Calculated properties

Within r2SCAN with semicore states, an O atom (bonded to 1 In, 1 Ga and 1 Zn at 1.86 to 2.13 Å) in a-InGaZnO (In:Ga:Zn = 2:3:1) (no defects, quench #6) (remark: such values missed their lab check; a learned potential made the glass) is found to have a ¹⁷O NMR quadrupolar coupling parameter C_Q of -1.94 MHz. Within r2SCAN with semicore states, an O atom (bonded to 4 In at 2.09 to 2.31 Å) in non-crystalline In-Zn oxide of metal composition In:Zn = 1:1 (no defects, quench #5) (remark: such values missed their lab check; a learned potential made the glass) is found to have a ¹⁷O NMR quadrupolar coupling parameter C_Q of -3.35 MHz. An O atom (bonded to 4 In at 2.11 to 2.35 Å) in non-crystalline In-Zn oxide of metal composition In:Zn = 5:1 (no defects, quench #3) was studied in LAK on r2SCAN geometries (remark: such values missed their lab check; a learned potential made the glass), where its ¹⁷O NMR quadrupolar coupling parameter C_Q equals 2.51 MHz. Within DFT-r2SCAN, an O atom (bonded to 3 Ga; 3.16 Å from the defect) at an O vacancy holding one H (charge +1; as H on metal; the missing O was bonded to 2 Ga and 2 Zn; nearest metals Ga at 1.7 Å, Ga at 2.2 Å, Zn at 2.5 Å, Zn at 2.5 Å and Zn at 2.9 Å) in amorphous Ga-Zn oxide (Ga:Zn = 2:1) (remark: such values missed their lab check; a learned potential made the glass) is found to have a ¹⁷O NMR quadrupolar coupling parameter C_Q of 5.72 MHz and an asymmetry ηQ of the quadrupole coupling tensor of 0.30. Within LAK on r2SCAN geometries, an O atom (bonded to 2 Ga and 2 Zn; 3.93 Å from the defect) at interstitial H (charge -1; as H on metal; nearest metals Zn at 1.7 Å, Zn at 1.7 Å, Zn at 2.6 Å, Ga at 2.7 Å and Zn at 2.7 Å) in amorphous Ga-Zn oxide (Ga:Zn = 1:2) (remark: such values missed their lab check; a learned potential made the glass; usually not the lowest form at this charge) is found to have a ¹⁷O NMR quadrupolar coupling parameter C_Q of 2.92 MHz. An O atom (bonded to 2 In and 2 Ga; 3.68 Å from the defect) at interstitial H (charge +1; as a hydroxyl; nearest metals Ga at 2.4 Å, In at 2.6 Å, Ga at 3.1 Å, Ga at 3.2 Å and In at 3.2 Å) in amorphous In-Ga oxide (In:Ga = 1:2) was studied in LAK on r2SCAN geometries (remark: such values missed their lab check; a learned potential made the glass; includes a lasting rearrangement of the glass), where its ¹⁷O NMR quadrupolar coupling parameter C_Q equals -2.18 MHz. Within r2SCAN with semicore states, an O atom (bonded to 4 In at 2.16 to 2.58 Å) in a-InGaZnO (In:Ga:Zn = 10:1:1) (no defects, quench #6) (remark: such values missed their lab check; a learned potential made the glass) is found to have a ¹⁷O NMR quadrupolar coupling parameter C_Q of 3.37 MHz. Within DFT-r2SCAN, an O atom (bonded to 2 In and 2 Zn; 2.63 Å from the defect) at an O vacancy (charge 0; the missing O was bonded to 1 In and 3 Zn; nearest metals Zn at 1.5 Å, Zn at 1.5 Å, In at 2.1 Å, Zn at 2.5 Å and Zn at 3.0 Å) in non-crystalline In-Zn oxide of metal composition In:Zn = 1:3 (remark: such values missed their lab check; a learned potential made the glass; it may ionize in a larger cell) is found to have a ¹⁷O NMR quadrupolar coupling parameter C_Q of 3.80 MHz and an asymmetry ηQ of the quadrupole coupling tensor of 0.58. Within HSE06 on r2SCAN geometries, an O atom (bonded to 2 Ga and 1 Zn; 2.84 Å from the defect) at interstitial H (charge +1; as a hydroxyl; nearest metals Zn at 2.3 Å, Ga at 2.3 Å, Zn at 2.8 Å, Ga at 2.9 Å and Ga at 3.0 Å) in a-InGaZnO (In:Ga:Zn = 1:3:2) (remark: such values missed their lab check; a learned potential made the glass; includes a lasting rearrangement of the glass) is found to have a ¹⁷O NMR quadrupolar coupling parameter C_Q of 5.96 MHz. An O atom (bonded to 1 In and 2 Ga; 3.16 Å from the defect) at an O vacancy (charge +2; the missing O was bonded to 2 In and 1 Ga; nearest metals Ga at 2.1 Å, In at 2.3 Å, In at 2.4 Å, In at 3.4 Å and In at 3.6 Å) in non-crystalline In-Ga oxide of metal composition In:Ga = 2:1 was studied in DFT-r2SCAN (remark: such values missed their lab check; a learned potential made the glass), where its ¹⁷O NMR quadrupolar coupling parameter C_Q equals 6.07 MHz and its asymmetry ηQ of the quadrupole coupling tensor equals 0.42. Within DFT-r2SCAN, an O atom (bonded to 2 In and 2 Zn; 2.90 Å from the defect) at two interstitial H from a split H2 (charge 0; as one H on metal and a hydroxyl; the metals nearest to either H are Zn at 1.7 Å, Zn at 1.8 Å, Zn at 2.2 Å, In at 2.6 Å and In at 2.8 Å) in a-InGaZnO (In:Ga:Zn = 2:1:3) (remark: such values missed their lab check; a learned potential made the glass) is found to have a ¹⁷O NMR quadrupolar coupling parameter C_Q of 1.19 MHz and an asymmetry ηQ of the quadrupole coupling tensor of 0.58. An O atom (bonded to 4 In; 3.40 Å from the defect) at interstitial H (charge +1; as a hydroxyl; nearest metals In at 2.5 Å, In at 2.6 Å, Ga at 2.9 Å, In at 3.2 Å and In at 3.5 Å) in low-density amorphous structure of InGaZnO₄ at 5.53 grams per cubic centimetre was studied in DFT-r2SCAN (remark: such values missed their lab check; a learned potential made the glass), where its ¹⁷O NMR quadrupolar coupling parameter C_Q equals 3.46 MHz and its asymmetry ηQ of the quadrupole coupling tensor equals 0.83. An O atom (bonded to 1 In and 2 Ga; 3.01 Å from the defect) at an O vacancy (charge 0; the missing O was bonded to 1 In and 2 Ga; nearest metals Ga at 1.5 Å, Ga at 1.7 Å, In at 2.2 Å, Ga at 3.5 Å and Ga at 3.6 Å) in amorphous In-Ga oxide (In:Ga = 1:5) was studied in HSE06 on r2SCAN geometries (remark: such values missed their lab check; a learned potential made the glass), where its ¹⁷O NMR quadrupolar coupling parameter C_Q equals 4.15 MHz. An O atom (bonded to 1 Ga and 2 Zn at 1.83 to 1.93 Å) in amorphous In-Ga-Zn oxide (In:Ga:Zn = 1:1:4) (defect-free, quenched sample 6) was studied in LAK on r2SCAN geometries (remark: such values missed their lab check; a learned potential made the glass), where its ¹⁷O NMR quadrupolar coupling parameter C_Q equals 3.25 MHz. An O atom (bonded to 2 In and 1 Zn; 3.41 Å from the defect) at an O vacancy with one H 2.7 Å away (charge -1; as H on metal; the missing O was bonded to 3 In and 1 Zn; the metals nearest to the vacant site are In at 1.5 Å, In at 2.1 Å, Zn at 2.2 Å, In at 2.4 Å and In at 3.7 Å) in non-crystalline In-Zn oxide of metal composition In:Zn = 2:1 was studied in DFT-r2SCAN (remark: such values missed their lab check; a learned potential made the glass; it may ionize in a larger cell; metals trap two of the electrons, and in HSE06 such forms are almost never as stable as charge +1), where its ¹⁷O NMR quadrupolar coupling parameter C_Q equals 4.63 MHz and its asymmetry ηQ of the quadrupole coupling tensor equals 0.12. An O atom (bonded to 3 Ga; 2.48 Å from the defect) at interstitial H (charge -1; as H on metal; nearest metals Zn at 1.6 Å, Ga at 1.8 Å, Ga at 2.7 Å, Ga at 2.8 Å and Ga at 2.8 Å) in non-crystalline Ga-Zn oxide of metal composition Ga:Zn = 5:1 was studied in HSE06 on r2SCAN geometries (remark: such values missed their lab check; a learned potential made the glass; usually not the lowest form at this charge), where its ¹⁷O NMR quadrupolar coupling parameter C_Q equals 6.78 MHz. Within LAK on r2SCAN geometries, an O atom (bonded to 3 Ga; 3.48 Å from the defect) at interstitial H (charge +1; as a hydroxyl; nearest metals Ga at 2.5 Å, Ga at 2.5 Å, Ga at 2.8 Å, Ga at 2.9 Å and Ga at 3.2 Å) in Ga₂O₃ with an amorphous structure (remark: such values missed their lab check; a learned potential made the glass; includes a lasting rearrangement of the glass) is found to have a ¹⁷O NMR quadrupolar coupling parameter C_Q of 5.74 MHz. Within LAK on r2SCAN geometries, an O atom (bonded to 3 In and 1 Zn; 1.73 Å from the defect) at interstitial H (charge -1; as a hydroxyl; nearest metals In at 2.5 Å, In at 2.5 Å, Zn at 2.5 Å, In at 2.6 Å and In at 2.7 Å) in a-InGaZnO (In:Ga:Zn = 5:1:3) (remark: such values missed their lab check; a learned potential made the glass; it may ionize in a larger cell; metals trap two of the electrons, and in HSE06 such forms are almost never as stable as charge +1; includes a lasting rearrangement of the glass) is found to have a ¹⁷O NMR quadrupolar coupling parameter C_Q of 3.05 MHz. Within LAK on r2SCAN geometries, an O atom (bonded to 1 In and 2 Ga; to 2 In and 2 Ga without the defect; 3.08 Å from the defect) at an O vacancy holding one H (charge -1; as H on metal; the missing O was bonded to 1 In and 2 Zn; nearest metals Zn at 1.7 Å, Zn at 1.9 Å, In at 2.3 Å, Ga at 3.3 Å and Ga at 3.7 Å) in a-InGaZnO (In:Ga:Zn = 1:2:1) (remark: such values missed their lab check; a learned potential made the glass; metals trap two of the electrons, and in HSE06 such forms are almost never as stable as charge +1) is found to have a ¹⁷O NMR quadrupolar coupling parameter C_Q of 3.45 MHz. Within DFT-r2SCAN, an O atom (bonded to 1 In, 1 Ga and 2 Zn; 2.72 Å from the defect) at an O vacancy (charge 0; the missing O was bonded to 1 In, 1 Ga and 2 Zn; nearest metals Ga at 1.4 Å, Zn at 1.6 Å, Zn at 1.7 Å, In at 2.7 Å and Zn at 3.3 Å) in a-InGaZnO (In:Ga:Zn = 5:1:6) (remark: such values missed their lab check; a learned potential made the glass; the sign means little, as η is near 1) is found to have a ¹⁷O NMR quadrupolar coupling parameter C_Q of -2.43 MHz and an asymmetry ηQ of the quadrupole coupling tensor of 0.92. Within LAK on r2SCAN geometries, an O atom (bonded to 2 In, 1 Ga and 1 Zn; 2.99 Å from the defect) at an O vacancy holding one H (charge +1; as H on metal; the missing O was bonded to 1 In, 1 Ga and 1 Zn; nearest metals Ga at 1.8 Å, In at 2.1 Å, Zn at 2.3 Å, Ga at 3.1 Å and In at 3.7 Å) in a-InGaZnO (In:Ga:Zn = 3:2:1) (remark: such values missed their lab check; a learned potential made the glass) is found to have a ¹⁷O NMR quadrupolar coupling parameter C_Q of -2.36 MHz. An O atom (bonded to 2 Ga and 1 Zn; 2.78 Å from the defect) at an O vacancy holding one H (charge +1; as H on metal; the missing O was bonded to 1 Ga and 3 Zn; nearest metals Ga at 1.8 Å, Zn at 2.1 Å, Zn at 2.6 Å, Zn at 2.8 Å and Ga at 3.2 Å) in non-crystalline Ga-Zn oxide of metal composition Ga:Zn = 1:5 was studied in DFT-r2SCAN (remark: such values missed their lab check; a learned potential made the glass), where its ¹⁷O NMR quadrupolar coupling parameter C_Q equals 5.58 MHz and its asymmetry ηQ of the quadrupole coupling tensor equals 0.63. An O atom (bonded to 1 Ga and 2 Zn; 2.64 Å from the defect) at an O vacancy (charge 0; the missing O was bonded to 2 Ga and 1 Zn; nearest metals Zn at 1.4 Å, Ga at 1.7 Å, Ga at 3.0 Å, Ga at 3.1 Å and Ga at 3.4 Å) in non-crystalline Ga-Zn oxide of metal composition Ga:Zn = 1:1 was studied in LAK on r2SCAN geometries (remark: such values missed their lab check; a learned potential made the glass), where its ¹⁷O NMR quadrupolar coupling parameter C_Q equals 4.31 MHz. Within HSE06 on r2SCAN geometries, an O atom (bonded to 3 In and 1 Zn; 3.46 Å from the defect) at interstitial H (charge -1; as a hydroxyl; nearest metals Zn at 2.4 Å, Zn at 2.5 Å, In at 2.7 Å, In at 2.9 Å and In at 3.0 Å) in a-InGaZnO (In:Ga:Zn = 2:1:2) (remark: such values missed their lab check; a learned potential made the glass; it may ionize in a larger cell; metals trap two of the electrons, and in HSE06 such forms are almost never as stable as charge +1; includes a lasting rearrangement of the glass; the sign means little, as η is near 1) is found to have a ¹⁷O NMR quadrupolar coupling parameter C_Q of -2.96 MHz. An O atom (bonded to 4 In; 2.64 Å from the defect) at an O vacancy holding one H (charge +1; as H on metal; the missing O was bonded to 4 In; nearest metals In at 2.0 Å, In at 2.2 Å, In at 2.4 Å, In at 2.6 Å and In at 3.3 Å) in amorphous In-Ga oxide (In:Ga = 3:1) was studied in DFT-r2SCAN (remark: such values missed their lab check; a learned potential made the glass), where its ¹⁷O NMR quadrupolar coupling parameter C_Q equals 1.30 MHz and its asymmetry ηQ of the quadrupole coupling tensor equals 0.84. An O atom (bonded to 1 Ga and 3 Zn; 3.27 Å from the defect) at an O vacancy (charge 0; the missing O was bonded to 1 Ga and 2 Zn; nearest metals Zn at 1.3 Å, Ga at 1.6 Å, Ga at 2.8 Å, Zn at 2.9 Å and Zn at 3.4 Å) in a-InGaZnO (In:Ga:Zn = 1:3:6) was studied in LAK on r2SCAN geometries (remark: such values missed their lab check; a learned potential made the glass), where its ¹⁷O NMR quadrupolar coupling parameter C_Q equals 4.54 MHz. Within DFT-r2SCAN, an O atom (bonded to 2 In and 1 Zn; 3.20 Å from the defect) at an O vacancy (charge 0; the missing O was bonded to 1 In and 3 Zn; nearest metals Zn at 1.7 Å, In at 2.4 Å, Zn at 2.4 Å, Zn at 2.7 Å and Zn at 3.0 Å) in non-crystalline In-Zn oxide of metal composition In:Zn = 1:2 (remark: such values missed their lab check; a learned potential made the glass) is found to have a ¹⁷O NMR quadrupolar coupling parameter C_Q of 4.95 MHz and an asymmetry ηQ of the quadrupole coupling tensor of 0.48. Within DFT-r2SCAN, an O atom (bonded to 4 In; 3.77 Å from the defect) at an O vacancy holding two H (charge +2; as one H on metal and a hydroxyl; the missing O was bonded to 4 In; nearest metals In at 2.1 Å, In at 2.5 Å, In at 2.6 Å, In at 3.1 Å and In at 3.7 Å) in a-InGaZnO (In:Ga:Zn = 3:1:1) (remark: such values missed their lab check; a learned potential made the glass) is found to have a ¹⁷O NMR quadrupolar coupling parameter C_Q of -1.38 MHz and an asymmetry ηQ of the quadrupole coupling tensor of 0.36. Within LAK on r2SCAN geometries, an O atom (bonded to 3 In and 1 Zn; 3.36 Å from the defect) at interstitial H (charge -1; as H on metal; nearest metals In at 1.8 Å, In at 1.9 Å, Zn at 2.7 Å, Zn at 3.0 Å and In at 3.2 Å) in a-InGaZnO (In:Ga:Zn = 2:1:1) (remark: such values missed their lab check; a learned potential made the glass; usually not the lowest form at this charge) is found to have a ¹⁷O NMR quadrupolar coupling parameter C_Q of -3.42 MHz. Within DFT-r2SCAN, an O atom (bonded to 4 Zn; 3.79 Å from the defect) at interstitial H (charge +1; as a hydroxyl; nearest metals Zn at 2.3 Å, Zn at 2.4 Å, Zn at 2.8 Å, Zn at 2.8 Å and Zn at 2.8 Å) in amorphous In-Zn oxide (In:Zn = 1:5) (remark: such values missed their lab check; a learned potential made the glass) is found to have a ¹⁷O NMR quadrupolar coupling parameter C_Q of 1.92 MHz and an asymmetry ηQ of the quadrupole coupling tensor of 0.48. Within r2SCAN with semicore states, an O atom (bonded to 2 In and 2 Ga at 1.84 to 2.50 Å) in a-InGaZnO (In:Ga:Zn = 4:1:1) (no defects, quench #6) (remark: such values missed their lab check; a learned potential made the glass; the sign means little, as η is near 1) is found to have a ¹⁷O NMR quadrupolar coupling parameter C_Q of 3.60 MHz. An O atom (bonded to 2 In and 1 Ga at 1.88 to 2.15 Å) in non-crystalline In-Ga oxide of metal composition In:Ga = 1:1 (no defects, quench #6) was studied in r2SCAN with semicore states (remark: such values missed their lab check; a learned potential made the glass), where its ¹⁷O NMR quadrupolar coupling parameter C_Q equals 4.46 MHz.